## Al₅PAs₄ (space group R3m, #160), +2% biaxial strain in the (0001) plane
TPSS results
calculated band-gap energy: 1.47 eV